Mn$_4$(PO$_4$)$_3$ [Cc, No. 9] | r2SCAN+U | mean Bader charge (Mn) 1.69 e | mean Bader charge (P) 3.87 e | mean Bader charge (O) -1.53 e
CaTe2O5 [Pbcn] | DFT (r2SCAN) | electron effective mass 1.00 m_e